| Crystal | Space group | System | Theory | Remark | Result |
|---|---|---|---|---|---|
| H6Cu3NiO6Cl2 | R-3m, no. 166 | neutral native O interstitial, 36-atom supercell | r2SCAN+rVV10 | - | calculated widest gap near the Fermi level 0.635 eV; calculated gap between filled and empty levels 0.635 eV |
| HfFe4Al | F-43m, no. 216 | Hf-site vanadium, 1 of 4 replaced | PBEsol | doubtful | density of states within about 0.4 eV of the Fermi level 0.856 states/eV per atom; spin polarisation near the Fermi level -3.93 %; net spin moment of the cell 22.98 μB; largest spin moment on one atom 1.700 μB |
| Mg2SnSiP4 (100) | I-4, no. 82 | thickness t = 11.6 Å | HSE06 | - | calculated band gap 1.62 eV |
| NaIrS2 | P-3m1 | - | PBEsol | - | hole mass (harmonic mean over directions) 0.888 m_e; shear modulus (Hill average) 40.26 GPa; Young's modulus (Hill average) 103.1 GPa; elastic constant C11 178.1 GPa; elastic constant C12 62.00 GPa |
| TiV2MoO10 | P4, no. 75 | neutral interstitial F atom, 28-atom supercell | r2SCAN | - | net spin moment of the cell 1 μB |
| europium orthophosphate (EuPO4) | P21/c, no. 14 | neutral native Eu interstitial, 24-atom supercell | r2SCAN | - | density of states within about 0.4 eV of the Fermi level 0.556 states/eV per atom; spin polarisation near the Fermi level 100 %; net spin moment of the cell 33 μB; largest spin moment on one atom 6.489 μB |
| Ca2AsI | R-3m, no. 166 | neutral interstitial F atom, supercell size: 28 atoms, reference: pure elements | HSE06 | doubtful: it includes the strain energy of another functional's geometry | defect formation energy -2.59 eV |
| K3ZnF6 | P-1, no. 2 | F-site O (site 1 of 3), 1 of 18 replaced | r2SCAN | - | density of states within about 0.4 eV of the Fermi level 0.495 states/eV per atom |
| MnGe4Se5 | - | slab model of the (100) surface, about 9 Å thick, with lead in place of the outermost germanium | SOGGA | - | largest spin moment on one atom 4.178 μB |
| rhenium ditelluride (ReTe2) | - | neutral vacancy on the Te sublattice (site 2 of 4) in a sheet, Te-rich environment, 36 atoms per supercell | r2SCAN | - | defect formation energy 3.17 eV |
| MgLaAgIn | F-43m, no. 216 | In-site Pb, 1 of 8 replaced | HSE06 | - | substitution energy 0.00 eV |
| Ru6Pt | R-3m, no. 166 | - | r2SCAN+SOC | - | volume 13.8 Å³/atom |
| NaBa3N | P63/mmc | - | r2SCAN | - | volume 43.5 Å³/atom |
| barium metastannate (BaSnO3) | P4/mmm, no. 123 | neutral vacancy on the O sublattice (site 1 of 2), 30-atom simulation cell, -3% equibiaxial strain parallel to (001) | PBEsol | - | mean outward shift of the defect site's first shell of neighbours -0.171 Å; largest shift of a host atom 0.225 Å |
| LaPtAl (001) | Pnma, no. 62 | thickness t = 15.6 Å | r2SCAN | doubtful: it includes the strain energy of another functional's geometry | surface energy 1.30 J/m2 |
| Sc2CoSi2 (100) | P4/mbm, no. 127 | thickness t = 15.2 Å | MACE-MPA-0 (machine-learned potential) | - | surface energy 1.64 J/m2 |
| Au5GaSn4 | P1, no. 1 | neutral vacancy on the Au sublattice (site 4 of 5), supercell size: 30 atoms, reference: pure elements | r2SCAN | - | defect formation energy 0.53 eV |
| Ba2AuAg3Sn4 | C222 | Cs substituting for Ba, 1 in 6 | rev-vdW-DF2 | - | density of states within about 0.4 eV of the Fermi level 0.485 states/eV per atom |
| BaRhIrSn2 | P4/nmm, no. 129 | - | OFR2 | doubtful: it includes the strain energy of another functional's geometry | energy of formation -0.55 eV/atom |
| Au3InBi2 | C2/m, no. 12 | In-site Zn, 1 of 6 replaced | HISS | doubtful | density of states within about 0.4 eV of the Fermi level 0.277 states/eV per atom |
| CrGaB2O6 | R-3 | neutral B vacancy, 40-atom cell, from the pure elements | PBEsol | - | defect formation energy 6.50 eV |
| Ti2AgCu3 | P3m1 | - | PBEsol | - | calculated band gap 0.00 eV |
| Ti4S6TeSe | Cm, no. 8 | - | LDA | - | density of states within about 0.4 eV of the Fermi level 0.342 states/eV per atom |
| Sc2AsSb | P63/mmc, no. 194 | Sb-site Te, 1 of 8 replaced | LDA | doubtful | density of states within about 0.4 eV of the Fermi level 0.344 states/eV per atom |
| HfIr3B4 | P63/m, no. 176 | neutral Ir on the Hf site, 32-atom supercell | r2SCAN | - | mean outward shift of the defect site's first shell of neighbours -0.028 Å; largest shift of a host atom 0.206 Å |
| Mg2MnSe3 (100) | Imm2, no. 44 | thickness t = 4.2 Å | optPBE-vdW | not the ground state; doubtful: it includes the strain energy of another functional's geometry | surface energy 0.50 J/m2 |
| Rb2PdBrCl2I | Amm2 | - | HSE06 | - | bulk modulus 10 GPa |
| FeCr2Se4 (110) | C2/m, no. 12 | thickness t = 6.8 Å | r2SCAN | - | net moment 1.22 μB/atom |
| Cr2MnZnF8 | C2/m, no. 12 | - | HSE06 | not the ground state | calculated band gap 3.11 eV |
| Cd5ZnSe2Te4 | P3m1 | - | r2SCAN | - | calculated widest gap near the Fermi level 0.757 eV; calculated gap between filled and empty levels 0.757 eV |
| Sr2PdGa10 | I4/mmm, no. 139 | Sr-site Na, 1 of 4 replaced | BEEF-vdW | doubtful: it includes the strain energy of another functional's geometry | substitution energy 1.52 eV |
| Sn6SiO8 | I-4m2, no. 119 | Sn-site Re, 1 of 12 replaced | LAK | - | net spin moment of the cell 1 μB; largest spin moment on one atom 1.047 μB |